Experiment gives Rh0.75Ru0.25 (alloy, Fm-3m) a Debye temperature of 396.9 K (calorimetric, from 1.4 to 4.2 K data, low-temperature specific heat). With DFT-r2SCAN, we obtain for RuRh3 (Pm-3m) a vt (polycrystal) of 3.807 km s⁻¹ and a θD from elastic constants of 526.3 K.
With PET-OMat-S (machine-learned potential), we obtain for monoclinic GaHg2In3Se8 (C2) a vt (polycrystal) of 1.571 km s⁻¹ and a θD from elastic constants of 167.6 K.
With MACE-MPA-0 (machine-learned potential), we obtain for triclinic BOPS3 (P1) a vt (polycrystal) of 3.445 km s⁻¹ and a θD from elastic constants of 436.3 K.
Calculations on trigonal C12GePb2Si9 (P3m1) with GFN1-xTB (tight binding) yield a vt (polycrystal) of 4.806 km s⁻¹ and a θD from elastic constants of 691.0 K.